ZrO$_2$ (zirconium dioxide) (P2$_1$/c), (010) facet, baddeleyite structure, a < b < c, β = 99°, 15.7 Å slab, relaxed in the 1×1 cell, cleaved between atomic planes 0.08 Å apart, O-terminated on both sides
functional: r2SCAN
remark: may depend on the slab's thickness; the slab may have begun to change phase, so it may depend on the thickness; may be a surface state
energy to raise an electron from the highest filled state to the vacuum level: 8.06 eV

GaN (gallium nitride) (F$\bar{4}$3m), (110) facet, 19.1 Å thick slab, relaxed (1×1) surface cell, cleaved between planes 1.59 Å apart, both surfaces terminated by Ga and N
functional: r2SCAN
remark: may be a surface state
energy to raise an electron from the highest filled state to the vacuum level: 5.92 eV